At the r2SCAN+rVV10 level, a surface Hf atom (bonded to 6 O, and to O of the adsorbate; 3.0 Å below the adsorbate-free surface's top heavy atom) beside intact adsorbed H2O on a-HfO2 (6.7 OH/nm²) (surface coverage 0.84 nm⁻²) (remark: one small patch, and a learned potential made the glass) shows a distance from Hf to its nearest bonded O neighbour of 2.03 Å, a Hf-O bond length (max) of 2.38 Å and an interatomic distance of the Hf-O bond (substrate to adsorbate) of 2.33 Å.